DFT results

Calculations on O diffusion along the coincidence interface of Mo(110) with Si-terminated 3C-SiC(111) (periodic interface cell with 6:5 surface cells, 19.5° between the lattices, SiC strain 2.3% × 0.2%) with RPBE (remark: the same calculation in r2SCAN missed its lab check; an idealized interface) yield an E(substitutional O) − E(most stable O state there) of 0.40 eV and a ΔE(O_i) relative to the most stable O state there of 0.00 eV. With r²SCAN, we obtain for O diffusion along the coincidence interface of Cu(111) with Si-terminated 3C-SiC(111) (periodic interface cell with 13:9 surface cells, 13.9° between the lattices, SiC strain -1.4% × -1.4%) (remark: this method missed its lab check; an idealized interface) an E(substitutional O) − E(most stable O state there) of 0.12 eV and a ΔE(O_i) relative to the most stable O state there of 0.00 eV.